First-principles data

Crystal  Space group  Case  Method  Remark  Result
GaAgSSe  -  free-standing 2D crystal, on the lattice of InGaSSe  DFT-PBE  -  density of states within about 0.2 eV of the Fermi level 0.590 states/eV per atom
antimonic oxide  P2₁/c  -  HSE06@PBE  -  computed smallest direct gap 1.889 eV
SnPbI₆  -  free-standing 2D crystal, +4.8% biaxial strain in its plane  DFT-PBEsol  -  hole mass (harmonic mean over directions) 1.578 m_e; energy relative to the unstrained cell 9.575 meV/atom; mean in-plane stress, positive in tension 0.492 N/m
Rh₂LiAs  Fm-3m  at 12 GPa  PET-OMat-S (machine-learned potential)  -  volume 12.2 Å³/atom
CdCsF₂I  Pmmm  -1% biaxial strain in the (001) plane  DFT-PBEsol  -  hole mass (harmonic mean over directions) 0.680 m_e
HgCaGeSe₃  P-6  -  MACE-MPA-0 (machine-learned potential)  without LO-TO splitting  top optical phonon 272 cm-1
ordered GeS₀.₅Se₀.₅  -  free-standing 2D crystal  DFT-PBEsol  -  ionization energy 4.41 eV
HgZnS2  R3m  +3% biaxial strain in the (0001) plane  DFT-PBE  without LO-TO splitting  top optical phonon 298 cm-1